DFT results

Task: estimate the r2SCAN+rVV10 result for Al2 P4 Sr3 in C2/c.
Answer: change of the mean refractive index with pressure 8.55 10⁻³ per GPa, largest stress-optic coefficient 18.8 per TPa, largest acousto-optic figure of merit for longitudinal sound 9.48 10⁻¹⁵ s³/kg and largest Brillouin figure n⁷p²/ρv 627 10⁻⁹ m² s/kg

Q: What does r2SCAN+rVV10 give for YOI (yttrium oxyiodide) in Pnma?
A: The change of the mean refractive index with pressure is 18.10 10⁻³ per GPa, the largest stress-optic coefficient is 5.21 per TPa, the largest acousto-optic figure of merit for longitudinal sound is 17.20 10⁻¹⁵ s³/kg and the largest Brillouin figure n⁷p²/ρv is 317 10⁻⁹ m² s/kg.

Q: What does r2SCAN+rVV10 give for Ba2 Cs1 I5 in P21/c?
A: The change of the mean refractive index with pressure is 47.18 10⁻³ per GPa, the largest stress-optic coefficient is 13 per TPa, the largest acousto-optic figure of merit for longitudinal sound is 63.70 10⁻¹⁵ s³/kg and the largest Brillouin figure n⁷p²/ρv is 585.8 10⁻⁹ m² s/kg.

Q: What does r2SCAN+rVV10 give for foordite (tin niobate)?
A: The change of the mean refractive index with pressure is 9.43 10⁻³ per GPa, the largest stress-optic coefficient is 13.57 per TPa, the largest acousto-optic figure of merit for longitudinal sound is 9.39 10⁻¹⁵ s³/kg and the largest Brillouin figure n⁷p²/ρv is 778 10⁻⁹ m² s/kg.

Q: What does r2SCAN+rVV10 give for Cs3 H4 I4 Rb5 Se4 in R3m?
A: The change of the mean refractive index with pressure is 62.98 10⁻³ per GPa, the largest acousto-optic figure of merit for longitudinal sound is 87.90 10⁻¹⁵ s³/kg and the largest Brillouin figure n⁷p²/ρv is 385.5 10⁻⁹ m² s/kg.

Task: estimate the r2SCAN+rVV10 result for Ca2SnSiO4Br2 in P-1.
Answer: change of the mean refractive index with pressure 21.60 10⁻³ per GPa, largest stress-optic coefficient 30.8 per TPa, largest acousto-optic figure of merit for longitudinal sound 23.22 10⁻¹⁵ s³/kg and largest Brillouin figure n⁷p²/ρv 412 10⁻⁹ m² s/kg

Q: What does r2SCAN+rVV10 give for Aurivillius-phase Sr2Bi4Ti5O18 in Aea2?
A: The change of the mean refractive index with pressure is 8.25 10⁻³ per GPa, the largest stress-optic coefficient is 12.06 per TPa, the largest acousto-optic figure of merit for longitudinal sound is 11.60 10⁻¹⁵ s³/kg and the largest Brillouin figure n⁷p²/ρv is 586 10⁻⁹ m² s/kg.

Task: estimate the r2SCAN meta-GGA result for CdGeN2 in I-42d.
Answer: change of the mean refractive index with pressure -8.10 10⁻³ per GPa, largest stress-optic coefficient 7.29 per TPa, largest acousto-optic figure of merit for longitudinal sound 9.47 10⁻¹⁵ s³/kg and largest Brillouin figure n⁷p²/ρv 463.8 10⁻⁹ m² s/kg

Q: What does r2SCAN+rVV10 give for La1 S3 Tl3 in R-3?
A: The change of the mean refractive index with pressure is 72.57 10⁻³ per GPa, the largest stress-optic coefficient is 55.58 per TPa, the largest acousto-optic figure of merit for longitudinal sound is 312.50 10⁻¹⁵ s³/kg and the largest Brillouin figure n⁷p²/ρv is 4914 10⁻⁹ m² s/kg.

Task: estimate the r2SCAN meta-GGA result for Fr4SeCl2 in Cmmm.
Answer: change of the mean refractive index with pressure 128.61 10⁻³ per GPa, largest stress-optic coefficient 60.92 per TPa, largest acousto-optic figure of merit for longitudinal sound 312.94 10⁻¹⁵ s³/kg and largest Brillouin figure n⁷p²/ρv 1113 10⁻⁹ m² s/kg

Q: What does r2SCAN+rVV10 give for Br4 Cu2 Zn1 in I-42m?
A: The change of the mean refractive index with pressure is 21.76 10⁻³ per GPa, the largest stress-optic coefficient is 51 per TPa, the largest acousto-optic figure of merit for longitudinal sound is 29.95 10⁻¹⁵ s³/kg and the largest Brillouin figure n⁷p²/ρv is 500.3 10⁻⁹ m² s/kg.

Task: estimate the r2SCAN meta-GGA result for CaFe2O4-type BaLa2O4.
Answer: change of the mean refractive index with pressure 5.48 10⁻³ per GPa, largest stress-optic coefficient 2.09 per TPa, largest acousto-optic figure of merit for longitudinal sound 3.40 10⁻¹⁵ s³/kg and largest Brillouin figure n⁷p²/ρv 69.4 10⁻⁹ m² s/kg